Computed values

With DFT-HSE06, we obtain for Sc2ZrZnC (P4/mmm) a DOS near EF (about ±0.4 eV) of 0.431 states/eV per atom and a largest normal-mode wavenumber at the simulation cell's Brillouin-zone center of 575.9 1/cm.
With MS1, we obtain for In3NSb2 (P3m1) a DOS near EF (about ±0.4 eV) of 0.170 states/eV per atom.
With HISS, we obtain for Sr2Bi2Se7 (Imma) a DOS near EF (about ±0.4 eV) of 0.209 states/eV per atom.
Calculations on Pt2Pd (Fmmm) with DFT (LDA) yield a DOS near EF (about ±0.4 eV) of 1.548 states/eV per atom.